{"compound": "InGaO3", "space_group": "R3c", "method": "GGA-PBEsol", "ΔH_f [eV/atom]": -1.8}